Simulation summary

hexagonal AlN (P63mc), decohesion at a (10-10) layer of antimony atoms substituting for nitrogen, wurtzite, 1.62 Sb atoms/nm² (1 per 4 primitive surface cells), charge-neutral supercell, cleaved across an interlayer spacing of 1.79 Å, both faces terminated by Al and N
functional: r2SCAN+rVV10 on r2SCAN geometries
remark: not checked against measurements; may depend on the slab's thickness
change in the relaxed work of separation per Sb atom (its segregation energy from the crystal to the new surface, negative if it embrittles): -6.82 eV
relative change in the relaxed work of separation (from the pure crystal's): -33.7 %
relaxed work of separation (both faces together): 3.47 J/m²